Computed values

## Ba2RuTaO6 in Fm-3m
PET-OMat-S (machine-learned potential) results
min. optical phonon freq. at Γ (imag. as negative): 118.1 cm⁻¹

## Ca2InGaAs2 in P4mm, at 3 GPa
SevenNet-0 (machine-learned potential) results
min. optical phonon freq. at Γ (imag. as negative): 22.78 cm⁻¹

## hexagonal AgCu in P6_3/mmc
PET-OMat-S (machine-learned potential) results
min. optical phonon freq. at Γ (imag. as negative): 85.17 cm⁻¹

## orthorhombic CrIrTe in Cmcm, +1.2% shear deformation between [010] and [001]
r2SCAN+D3(BJ) results
min. optical phonon freq. at Γ (imag. as negative): 78.84 cm⁻¹

## Zn6S2TeSe3 in P1, -1.5% uniaxial strain along [001]
DFT (PBEsol) results
min. optical phonon freq. at Γ (imag. as negative): 53.72 cm⁻¹
average high-frequency dielectric constant: 7.323
zero-frequency electronic refractive index (directional average): 2.706

## LaInSi2 in P-3m1, -4.5% biaxial strain in the (11-20) plane, other dimensions held
DFT (PBEsol) results
min. optical phonon freq. at Γ (imag. as negative): 68.26 cm⁻¹

## monoclinic Cu2HgSiSeS2Te in Cm, -1.5% uniaxial deformation along [100], cell otherwise fixed
DFT (PBEsol) results
min. optical phonon freq. at Γ (imag. as negative): 23.23 cm⁻¹

## cubic LuRu3B in Pm-3m
DFT-LDA results
min. optical phonon freq. at Γ (imag. as negative): -54.56 cm⁻¹

## tetragonal MnFeAl2 in P4/mmm, (100)-plane biaxial strain: -1%
DFT (PBEsol) results
min. optical phonon freq. at Γ (imag. as negative): 219.5 cm⁻¹

## tetragonal ZrNi2Si2 in I4/mmm, (001)-plane biaxial strain: +1.2%
DFT (r2SCAN) results
min. optical phonon freq. at Γ (imag. as negative): 161.2 cm⁻¹

## orthorhombic HfZr2TiN4 in Cmmm
DFT (PBEsol) results
min. optical phonon freq. at Γ (imag. as negative): 132.2 cm⁻¹

## triclinic AgBi3S6 in P-1, uniaxially strained by +1.6% along [010]
DFT-LDA results
min. optical phonon freq. at Γ (imag. as negative): 26.11 cm⁻¹

## hexagonal vanadium diselenide (VSe2) in P6_3mc, in the unit cell of VS2
r2SCAN+D3(BJ) results
min. optical phonon freq. at Γ (imag. as negative): 43.71 cm⁻¹

## trigonal NiAuBi2 in P-3m1
DFT (PBEsol) results
remark: doubtful: differences from other cells or methods may come from unequal k-meshes, smearings or other settings
min. optical phonon freq. at Γ (imag. as negative): 79.42 cm⁻¹

## Cd4Zn3S5Te2 in R3m, at 1.5 GPa
PET-MAD-S 1.6 (machine-learned potential) results
min. optical phonon freq. at Γ (imag. as negative): 17.88 cm⁻¹

## monoclinic Rb2KPdCl5F in Cm
DFT (r2SCAN) results
min. optical phonon freq. at Γ (imag. as negative): 20.96 cm⁻¹